DFT results

- Ge₇SSe₅Te (R3m, rhombohedral): HISS calculated lowest direct band-gap energy E_dir 0.649 eV
- Ti₂GaN MAX phase: MS2 near-Fermi-level density of states (DOS, window half-width ≈ 0.2 eV) 0.395 states/eV per atom
- CoPt8 (I4/mmm): HISS calculated energy gap 0.00 eV
- BaGa₂B₂O₇ (R32, rhombohedral): SevenNet-l3i5 (machine-learned potential) enthalpy of formation -2.33 eV/atom